Simulation summary

According to ωB97X-D3(BJ), the reactant complex of the gas-phase oxidative addition MoCp2 + SiH2Cl2 → Mo(SiH2Cl)Cp2Cl (triplet) has a Si-Cl internuclear distance for the bond broken in going from reactants to products of 2.04 Å, a MBO of the Si–Cl bond that breaks in the reaction of 1.15, a d(Mo–Si) for the bond formed by the reaction of 4.39 Å, a Mayer bond order of the new Mo–Si bond made by the reaction of 0.00, a d(Mo–Cl) for the bond formed by the reaction of 4.42 Å and a Mayer bond order of the new Mo–Cl bond made by the reaction of 0.00.
At the r2SCAN+rVV10 level, a single Ru adatom on graphene under 3% of biaxial tension (remark: this method missed its lab check on barriers) shows a lowest hopping diffusion barrier of 0.609 eV.
At the harmonic transition-state theory on r2SCAN+rVV10//rev-vdW-DF2 level, the dissociation of adsorbed N₂H₄ into adsorbed NH₂NH and H on Br-precovered Mo(110) (6.2 Br atoms per nm²) (lateral cell area: 1.12 nm²) (remark: the same calculation in rev-vdW-DF2 missed its lab check on clean surfaces' barriers; any barrier to entering the layer is left out) shows a log10 of the reactive sticking probability at 300 °C, assuming no blocking by the layer of 0.0.
At the LAK on r2SCAN geometries level, an O atom (bonded to 3 In and 1 Zn; 3.54 Å from the defect) at an O vacancy holding one H (charge -1; as H on metal; the missing O was bonded to 2 In and 1 Ga; nearest metals Ga at 1.7 Å, In at 1.8 Å, In at 2.2 Å, Ga at 3.3 Å and Zn at 3.5 Å) in amorphous InGaZnO4 (cooled at 3 K/ps) (remark: such values missed their lab check; a learned potential made the glass; it may ionize in a larger cell; metals trap two of the electrons, and in HSE06 such forms are almost never as stable as charge +1) shows a ¹⁷O quadrupolar coupling constant C_Q of -2.51 MHz.
According to DFT-HSE06, a Si vacancy near the SiO2-covered polar faces of 4H-SiC (6.4 Å deep in 4H-SiC from interface 2, SiO2 on the (000-1) C face, 4-fold C-coordinated site) (remark: one site in one model; this method missed its lab check) has a C-13 Fermi-contact coupling constant of the atom with the highest spin density, charge state -1 of 44.3 MHz.
At the r2SCAN with HSE06 band edges level, an O_F center in fluorite calcium fluoride (under the most favourable growth conditions for the dopant, Δμ_O = -1.1 eV and Δμ_F = -3.7 eV relative to the elemental phases) (remark: an unsure finite-size correction; not checked against measurements) shows a formation energy (charge +3, Fermi level at VBM) of -0.63 eV.
According to harmonic transition-state theory on RPBE//rev-vdW-DF2, the dissociation of adsorbed CH3CH2CH2C into adsorbed CH3CH2CHC and H on Ru(0001) has a decadic logarithm of the forward rate coefficient in s⁻¹ at 200 °C of 9.5, a decadic logarithm of the forward rate coefficient in s⁻¹ at 300 °C of 10.2, a decadic logarithm of the forward rate coefficient in s⁻¹ at 400 °C of 10.6 and a log10 of the backward rate constant in site⁻¹ s⁻¹ at 300 °C and unit coverages of 8.6.
According to PBE0-D3(BJ)/SMD//B3LYP-D4, the aqueous cleavage of the Si-N bond of Si(NH2)2(OH)-N(SiH3)2 (a cluster model of silicon nitride) by water (3 further explicit waters, in pure water, associative path) (remark: this method missed its lab check) has a ΔG(separated reactants → reactant complex) at 25 °C of 4.2 kJ mol⁻¹, a G_rel of the 1st TS (Si–O formation with 2-fold H transfer, 25 °C, separated reactants as reference) of 54.3 kJ mol⁻¹, a Gibbs free energy of the intermediate (adduct) relative to the separated reactants at 25 °C of 4.0 kJ mol⁻¹, a free energy of the second transition state (Si–N bond breaking and 2 hydrogen transfers) with respect to the isolated reactants at 25 °C of 52.9 kJ mol⁻¹ and a free energy of the product complex with respect to the isolated reactants at 25 °C of -40.3 kJ mol⁻¹.
According to rev-vdW-DF2, CCHCHCHCO on Co(0001) has a sum of net atomic Bader charges over the adsorbate of -1.24 e, an adsorption-induced work function shift Δφ for a surface area of 0.85 nm² per adsorbate of -0.59 eV and a maximum harmonic vibrational wavenumber of the adsorbate of 3077 cm⁻¹.
At the rev-vdW-DF2 level, the band of the skeletal bend at C bonded to C and three F (mixed with the skeletal bend at Hf bonded to seven O; skeletal bend at C bonded to C and two O; the 4th highest in wavenumber of 4 such; one mode per cell) at the reacting site after the step OH* + CF3COOH → O2CCF3* + H2O on hydroxylated monoclinic HfO2(-111), with 2.3 terminal OH and 2.3 bridging OH per nm² (1.3 nm² cell) (remark: not checked against measurements; the product may have lower forms) shows an IR intensity per cell with the field normal to the surface of 0.0 km/mol.
At the ωB97M-V//ωB97X-D3(BJ) level, gaseous Co(CO)(NO)(PH3) (name: carbonyl(nitrosyl)(phosphine)cobalt) (remark: spin-contaminated; not a one-electron transition, so may not be a spectrum's first strong band) shows a cobalt 3d content of the orbital vacated by vertical electron removal of 93 %, a cobalt 4s content of the orbital vacated by vertical electron removal of 4 % and an RMS radius of the orbital vacated by vertical ionization of 0.8 Å.
According to ωB97X-D3(BJ), gaseous Mo(NtBu)Cl2 (name: (tert-butylimido)dichloromolybdenum) has a zero point energy (ZPE) of 3.528 eV.
At the r2SCAN on r2SCAN+rVV10 geometries level, a surface Ru atom (bonded to 6 Al and 4 Ru, and to N of the adsorbate; 0.2 Å above the adsorbate-free surface's top heavy atom) beside reacted SiMe3(NHSiMe3) (split into C5H16NSi2 (on Ru) and CH3 (on Ru)) on bare RuAl (110) substrate (surface coverage 1.00 nm⁻²) (remark: other products may be lower) shows a Bader effective charge of ruthenium in the ground state of -1.53 e and a q_Bader(Ru) with the core hole (hole charge included) of -1.39 e.
At the transition-state theory on optB88-vdW//r2SCAN+rVV10 level, HfCl4 adsorbed on a full inhibitor layer of (dimethylamino)trimethylsilane (bound by SiMe3(NMe2) + H* → SiC3H9* + C2H7N; 2.7 per nm²) on Mo native oxide, modeled as a-MoO3 with 4.1 OH/nm² (simulation cell cross-section 1.46 nm²) (remark: not checked against measurements; one patch of a glass that a learned potential made; with estimated vibrations) shows an Arrhenius activation energy of molecular desorption at 250 °C of 1.04 eV, a 150 °C rate constant for desorption as the intact molecule, as log10(k/s⁻¹) of 5.4, a 250 °C rate constant for desorption as the intact molecule, as log10(k/s⁻¹) of 7.8 and a 350 °C rate constant for desorption as the intact molecule, as log10(k/s⁻¹) of 9.4.
At the RPBE + transition-state theory with a kT/h prefactor level, an O vacancy near the interface in Hf0.5Zr0.5O2/SiO2/Si(001) (0.1 Å into the amorphous Hf0.5Zr0.5O2 from interface 2, the first interface of SiO2 with Hf0.5Zr0.5O2, total charge 0, reaction: the O vacancy + H2 → 2 H on its cations) (remark: one path at one site in one model; not checked against measurements) shows a log10 k_−1 (k_−1 in s⁻¹, reverse step, ZPE-corrected) at 125 °C of -5.5 and a log10 k_−1 (k_−1 in s⁻¹, reverse step, ZPE-corrected) at 400 °C of 2.3.
At the LAK on r2SCAN geometries level, an H atom (neighbours Ga at 1.64 Å (which has 3 O), Zn at 1.80 Å (4 O); nearest O at 2.60 and 2.60 Å) at an O vacancy holding one H (charge 0; as H on metal; the missing O was bonded to 1 In, 1 Ga and 1 Zn; nearest metals Zn at 1.9 Å, Ga at 1.9 Å, In at 2.2 Å, Ga at 3.3 Å and Ga at 3.8 Å) in amorphous phase of In-Ga-Zn-O with 3:2:1 cation stoichiometry (remark: a learned potential made the glass; this form is never the stable one in HSE06) shows a s-orbital spin population in the atom's PAW sphere of 0.010 electrons.